DFT results

rev-vdW-DF2//r2SCAN+rVV10 predicts that the reaction O-Zr(C5H5)(NMe2)(OH)* + H2O → O-Zr(C5H5)(OH)2* + HNMe2 (co-reactant's ligand exchange; following O-H* + ZrCp(NMe2)3 → O-Zr(C5H5)(NMe2)2* + HNMe2 and then O-Zr(C5H5)(NMe2)2* + H2O → O-Zr(C5H5)(NMe2)(OH)* + HNMe2; the grafted Zr is bonded to one O of the surface) on hydroxylated α-cristobalite SiO2(101) (single silanols, 4.9 OH/nm²) (lateral cell size 1.63 nm²) (remark: r2SCAN+rVV10 missed its lab check on barriers) has an activation energy Ea measured from the adsorbed state of 0.38 eV, a barrier height measured from the separated reactants of -0.32 eV, a reverse energy barrier from the product state before desorption of 0.89 eV and an overall kinetic barrier (largest E_later − E_earlier over all pairs of states, counting desorption) of 0.72 eV.